Computed values

When a (102) slab of Ga2SiS (space group #122) is calculated with r2SCAN meta-GGA, the E_surf is 0.82 J/m2.
When a (001) slab of OsBe7Ge8As16 (space group #1) is calculated with r2SCAN meta-GGA, the E_surf is 0.76 J/m2.